Task: estimate the r²SCAN+rVV10 result for monolayer Ge2SSe in the SnS structure, Ge and S on top, Ge and Se at the bottom (homogeneous switching at fixed cell) (remark: not checked against measurements; the gap closes away from the polar form, so it's sensitive to the k-mesh).
Answer: barrier to polarisation reversal 594.57 meV per 4-atom cell